{"compound": "lead sulfide (PbS)", "space_group": "Cmcm", "method": "HSE06+SOC", "intrinsic Seebeck coefficient at 600 K with DOS scattering [uV/K]": -7}